Calculated properties

[r²SCAN] Al₃CrV₂O₁₂ (C2/m), element: Li: mean binding energy of Li in the voids = 3.13 eV per atom, mean voltage on filling with Li = 3.13 V, swelling on filling with Li = 0.6 %, Li atoms taken up per formula unit = 1, energy above rivals once filled with Li = 74 meV per atom
[r2SCAN+U] manganese(IV) oxide (C2/m), element: Li: mean binding energy of Li in the voids = 3.23 eV per atom, mean voltage on filling with Li = 3.23 V, swelling on filling with Li = -0.1 %, Li atoms taken up per formula unit = 0.4, energy above rivals once filled with Li = 47 meV per atom
[r2SCANh] CrAs2O7 (P21), element: Li: mean binding energy of Li in the voids = 4.92 eV per atom, mean voltage on filling with Li = 4.92 V, swelling on filling with Li = 2.3 %, theoretical band gap once filled with Li = 4.20 eV, mean voltage of filling it with Li = 4.92 V
[r²SCAN] AlCrO₃(AsO₄) (P1), element: Li: mean binding energy of Li in the voids = 3.87 eV per atom, mean voltage on filling with Li = 3.87 V, swelling on filling with Li = -2.6 %, Li atoms taken up per formula unit = 1, energy above rivals once filled with Li = 49 meV per atom
[r2SCAN+U] NiCrO4 (Cmcm), element: Li: mean binding energy of Li in the voids = 3.00 eV per atom, mean voltage on filling with Li = 3.00 V, swelling on filling with Li = 3.8 %, Li atoms taken up per formula unit = 1, energy above rivals once filled with Li = 70 meV per atom
[r²SCAN] Ca₄Ga₃ (P4/mmm), element: Li: mean binding energy of Li in the voids = 0.46 eV per atom, mean voltage on filling with Li = 0.46 V, swelling on filling with Li = 2.7 %, energy above rivals once filled with Li = 24 meV per atom, size of the change of volume for each Li atom added = 5.2 Å³
[r²SCAN] shcherbinaite (vanadia), element: Li: mean binding energy of Li in the voids = 3.20 eV per atom, mean voltage on filling with Li = 3.20 V, swelling on filling with Li = 11.3 %, Li atoms taken up per formula unit = 1, energy above rivals once filled with Li = 37 meV per atom
[r2SCAN+U] NiCo3ScO8 (C2/m), element: Li: mean binding energy of Li in the voids = 4.13 eV per atom, mean voltage on filling with Li = 4.13 V, swelling on filling with Li = 0.1 %, Li atoms taken up per formula unit = 1, energy above rivals once filled with Li = 73 meV per atom
[r²SCAN] LiTi2V2O6 (C2), element: Li: mean binding energy of Li in the voids = 1.13 eV per atom, mean voltage on filling with Li = 1.13 V, swelling on filling with Li = 1.9 %, energy above rivals once filled with Li = 24 meV per atom, largest strain on filling it with Li = 2.3 %
[r2SCAN+U] FeAsO4 (Cmcm), element: Li: mean binding energy of Li in the voids = 3.25 eV per atom, mean voltage on filling with Li = 3.25 V, swelling on filling with Li = 9.3 %, Li atoms taken up per formula unit = 1, energy above rivals once filled with Li = 40 meV per atom
[r2SCAN+U] rhodium orthovanadate (Cmcm), element: Li: mean binding energy of Li in the voids = 2.34 eV per atom, mean voltage on filling with Li = 2.34 V, swelling on filling with Li = 1.8 %, Li atoms taken up per formula unit = 1, energy above rivals once filled with Li = 113 meV per atom
[r2SCAN+U] CsCr₂F₆ (C2/m), element: Li: mean binding energy of Li in the voids = 1.37 eV per atom, mean voltage on filling with Li = 1.37 V, swelling on filling with Li = 13.5 %, energy above rivals once filled with Li = 93 meV per atom
[r2SCAN+U] CuNi4O8 (R-3m), element: Li: mean binding energy of Li in the voids = 4.37 eV per atom, mean voltage on filling with Li = 4.37 V, swelling on filling with Li = 0.8 %, Li atoms taken up per formula unit = 1, energy above rivals once filled with Li = 32 meV per atom
[r2SCAN+U] chromium(IV) oxide (C2/m), element: Li: mean binding energy of Li in the voids = 3.88 eV per atom, mean voltage on filling with Li = 3.88 V, swelling on filling with Li = 5.3 %, energy above rivals once filled with Li = 18 meV per atom, mean voltage of filling it with Li = 3.88 V
[r2SCAN+U] MgV₂O₄ (I4₁/a), element: Li: mean binding energy of Li in the voids = 1.52 eV per atom, mean voltage on filling with Li = 1.52 V, swelling on filling with Li = -1.1 %, energy above rivals once filled with Li = -10 meV per atom, largest strain on filling it with Li = 1.2 %
[r2SCAN+U] lithium nickel vanadate (Imma), element: Li: mean binding energy of Li in the voids = 1.61 eV per atom, mean voltage on filling with Li = 1.61 V, swelling on filling with Li = -2.4 %, energy above rivals once filled with Li = 118 meV per atom